* hydroxylated m-HfO₂(1̄11) (2.3 terminal OH nm⁻², 2.3 bridging OH nm⁻²), reaction O-Hf(NMe2)3* → O-Hf(NMe2)(NMeCH2)* + HNMe2 (hydrogen transfer between ligands; following O-H* + Hf(NMe2)4 → O-Hf(NMe2)3* + HNMe2; the grafted Hf is bonded to two O of the surface), surface cell area 1.31 nm²: r²SCAN+rVV10 Bader charge on the reacting Hf atom in the transition state 2.46 e, Bader charge on the reacting N atom in the transition state -1.22 e, Bader charge on the reacting C atom in the transition state -0.06 e, Bader charge on the reacting H atom in the transition state 0.29 e